Computed values

Mg₁₀Sb₂Te₇ [#166], (112̄6) surface | r2SCAN+rVV10 | specific surface energy: 0.62 J/m2